Computed values

clean C54 TiSi₂(001) surface, C atom (in C6O5W; bonded to O and W; C-O 1.18 Å, C-W 1.99 Å; one of 3 alike) of reacted W(CO)6 (split into C6O5W (on Si and Ti) and O (on Si and Ti)), coverage 0.64 per nm²
functional: r2SCAN ΔSCF on r2SCAN+rVV10 geometries
remark: its lab check passed, but had no case like this; the thin slab distorts; the surface is metastable, as it has a lower form; other products may be lower
binding energy of the C 1s photoemission line (zero at the Fermi level, calibrated using one measured line): 286.00 eV

clean (111) facet of bixbyite-structured In₂O₃, C atom (bonded to H, N and C; one of 2 alike) of intact adsorbed pyridine, coverage 0.56 per nm²
functional: HSE06 ΔSCF on r2SCAN+rVV10 geometries
remark: less sure, as electrons probably drifted into a level that the hole pulls down
binding energy E_b of the carbon 1s level with respect to the vacuum level of the surface without adsorbates (calibrated to one measured line): 291.53 eV

bare W(110) surface, C atom (bonded to 3 H and C; one of 2 alike) of intact adsorbed SiMe3(NEt2), coverage 0.88 per nm²
functional: RPBE ΔSCF on r2SCAN+rVV10 geometries
remark: its lab check passed, but had no case like this; the hole is probably overscreened in this small cell; a charge-transfer final state, so the main line may lie higher
binding energy of the C 1s photoemission line (zero at the Fermi level, calibrated using one measured line): 285.48 eV

hydroxylated hexagonal La2O3(0001), with 10.0 OH per nm², C atom (in CHO2; bonded to H and 2 O) of reacted HCOOH (split into CHO2 (on La) and H (on O)), coverage 0.83 per nm²
functional: PBEsol ΔSCF on r2SCAN+rVV10 geometries
remark: its lab check passed, but had no case like this; one of several forms of this termination; the surface is metastable, as it has a lower form; other products may be lower; a little less sure, as it converged slowly
binding energy E_b of the carbon 1s level with respect to the vacuum level of the surface without adsorbates (calibrated to one measured line): 291.88 eV

amorphous SiO₂ terminated with 2.1 OSiMe3 and 2.1 OH per nm², surface C atom (bonded to 3 H, and to C of the adsorbate; 0.1 Å above the adsorbate-free surface's top heavy atom) beside reacted CF3COOH (turned into C3H4F3O2 (with CH3 from the slab, on Si)), coverage 0.69 per nm²
functional: PBEsol ΔSCF on r2SCAN+rVV10 geometries
remark: its lab check passed, but had no case like this; one small patch, and a learned potential made the glass; the surface is metastable, as it has a lower form; other products may be lower
binding energy E_b of the carbon 1s level with respect to the vacuum level of the surface without adsorbates (calibrated to one measured line): 289.87 eV

Ge(100)-(2×1), with one H on each dimer atom, C atom (in C6H14N; bonded to 3 H and C; one of 4 alike) of the adsorbed product of the step Ge-H* + SiH3(NiPr2) → Ge-NiPr2* + SiH4, coverage 0.78 per nm²
functional: r2SCAN ΔSCF on r2SCAN+rVV10 geometries
remark: the product may have lower forms
binding energy E_b of the carbon 1s level with respect to the vacuum level of the surface without adsorbates (calibrated to one measured line): 289.07 eV

bare 4H-polytype SiC(112̄0), C atom (in C2H5S; bonded to 3 H and C) of reacted EtSH (split into C2H5S (on Si) and H (on C)), coverage 0.93 per nm²
functional: HSE06 ΔSCF on r2SCAN+rVV10 geometries
remark: its lab check passed, but had no case like this; other products may be lower
binding energy E_b of the carbon 1s level with respect to the vacuum level of the surface without adsorbates (calibrated to one measured line): 289.83 eV
C 1s relative binding energy (substrate line set to zero): 1.94 eV

wurtzite ZnO(101̄0) face after fluorination to 11.9 F atoms per nm², C atom (bonded to 3 H and C) of intact adsorbed EtSH, coverage 0.75 per nm²
functional: r2SCAN ΔSCF on r2SCAN+rVV10 geometries
remark: its lab check passed, but had no case like this; the surface is metastable, as it has a lower form; a bond of the surface opens
binding energy E_b of the carbon 1s level with respect to the vacuum level of the surface without adsorbates (calibrated to one measured line): 291.42 eV

adsorbate-free β-Si₃N₄(0001), C atom (in C6H14NSi; bonded to 2 H and C, and to Si of the surface; C-C 1.54 Å, C-surface Si 1.89 Å) of reacted SiH3(NiPr2) (split into C6H14NSi (on N and Si), H (on Si) and 2 × H (on N)), coverage 0.67 per nm²
functional: HSE06 ΔSCF on r2SCAN+rVV10 geometries
remark: its lab check passed, but had no case like this; the surface is metastable, as it has a lower form; other products may be lower
binding energy E_b of the carbon 1s level with respect to the vacuum level of the surface without adsorbates (calibrated to one measured line): 289.33 eV

(1̄11)-oriented monoclinic ZrO₂ after surface hydroxylation (4.5 × 10¹⁴ OH/cm² in bridging sites), C atom (bonded to 3 H and O; one of 3 alike) of intact adsorbed Si(nPr)(OMe)3, coverage 0.75 per nm²
functional: r2SCAN ΔSCF on r2SCAN+rVV10 geometries
remark: its lab check passed, but had no case like this; a bond of the surface opens
binding energy E_b of the carbon 1s level with respect to the vacuum level of the surface without adsorbates (calibrated to one measured line): 291.70 eV

HfO₂(1̄11) (monoclinic, hydroxylated, 2.3 terminal OH nm⁻² + 2.3 bridging OH nm⁻²), C atom (in C12H29N3Ta; bonded to 3 H and C; one of 7 alike) of the adsorbed product of the step O-H* + Ta(NtBu)(NEt2)3 → O-Ta(NtBu)(NEt2)2* + HNEt2, coverage 0.76 per nm²
functional: HSE06 ΔSCF on r2SCAN+rVV10 geometries
remark: its lab check passed, but had no case like this; the product may have lower forms
binding energy E_b of the carbon 1s level with respect to the vacuum level of the surface without adsorbates (calibrated to one measured line): 289.94 eV

AlN(101̄0) with one NH₂ on each surface Al atom and one H on each surface N atom, C atom (bonded to 3 H and Al; C-Al 1.97 Å) of intact adsorbed AlMe2Cl, coverage 1.08 per nm²
functional: PBEsol ΔSCF on r2SCAN+rVV10 geometries
remark: its lab check passed, but had no case like this
binding energy E_b of the carbon 1s level with respect to the vacuum level of the surface without adsorbates (calibrated to one measured line): 287.63 eV

bare Cu2O(111), C atom (bonded to 3 H and N; one of 2 alike) of intact adsorbed SiMe3(NMe2), coverage 0.81 per nm²
functional: HSE06 ΔSCF on r2SCAN+rVV10 geometries
remark: its lab check passed, but had no case like this; another termination may be more stable; the surface is metastable, as it has a lower form
binding energy E_b of the carbon 1s level with respect to the vacuum level of the surface without adsorbates (calibrated to one measured line): 291.00 eV

Ru(0001) surface with a 1/4 ML p(2×2) oxygen adlayer in hcp hollow sites, C atom (bonded to 3 H and C; 5.1 Å above the adsorbate-free surface's top heavy atom; one of 3 alike) of intact adsorbed Mo(NtBu)2(NMe2)2, coverage 0.57 per nm²
functional: PBEsol ΔSCF on r2SCAN+rVV10 geometries
remark: its lab check passed, but had no case like this; the hole is probably overscreened in this small cell; a charge-transfer final state, so the main line may lie higher
binding energy of the C 1s photoemission line (zero at the Fermi level, calibrated using one measured line): 285.30 eV

bare Mo(110) surface, C atom (bonded to 3 C and Hf; one of 2 alike) of intact adsorbed Hf(MeCp)2Me(OMe), coverage 0.65 per nm²
functional: r2SCAN ΔSCF on r2SCAN+rVV10 geometries
remark: its lab check passed, but had no case like this; partly dissociated, with a bond stretched by over 18%; at best metastable, as a reacted form is lower
binding energy of the C 1s photoemission line (zero at the Fermi level, calibrated using one measured line): 285.07 eV

bare Cu(111) surface, C atom (bonded to H, 2 C and Sc; one of 10 alike) of intact adsorbed ScCp3, coverage 1.14 per nm²
functional: PBEsol ΔSCF on r2SCAN+rVV10 geometries
remark: its lab check passed, but had no case like this; partly dissociated, with a bond stretched by over 18%; a charge-transfer final state, so the main line may lie higher
binding energy of the C 1s photoemission line (zero at the Fermi level, calibrated using one measured line): 284.83 eV